{"compound": "B1-phase AlN with Sc occupying 50% of cation sites", "system": "fully relaxed, single Al₂₄Sc₂₄N₄₈ SQS", "method": "r2SCAN meta-GGA", "remark": "the same calculation in r2SCAN+rVV10 missed its lab check", "energy relative to the wurtzite phase [meV per formula unit]": 56.6}